Compound & Case & Method & Remark & Result \\
\hline
amorphous In-Zn oxide (In:Zn = 2:1) & In atom (bonded to 5 O and 1 H; to 6 O without the defect; 1.97 Å from the defect) at an O vacancy holding one H (charge +1; as H on metal; the missing O was bonded to 3 In and 1 Zn; nearest metals Zn at 2.0 Å, In at 2.1 Å, In at 2.2 Å, In at 2.8 Å and In at 3.5 Å) & HSE06 on r²SCAN geometries & such values missed their lab check, which had only other elements; a learned potential made the glass & C_Q(¹¹⁵In) 75 MHz \\
bixbyite Y$_2$O$_3$ & H interstitial defect (H$_\text{i}$), net spin 1 μB at charge 0 and 0 μB at charge -1, in a metastable form at charge 0 & DFT (r2SCAN) & one charge is never the lowest (negative U); this method missed its lab check & (-1/0) acceptor level above the valence band 1.19 eV; (-1/0) acceptor level below the conduction band 3.49 eV \\
Zn_3/h-BN monolayer & unreacted with the surface & r²SCAN+rVV10 & this method missed its lab check & E$_{upright}$/heaped − E$_{flat}$ 0.19 eV \\
surface reaction Ir(hfac)(CO)(ads) → Ir(CO)(ads) + hfac(ads) on Ir(100) & hfac: hexafluoroacetylacetonate & optB88-vdW//rev-vdW-DF2 & this method puts whole depositions too far uphill; a bond is so stretched that an adsorbate may be little more than its pieces & reaction energy with each species adsorbed separately -0.09 eV \\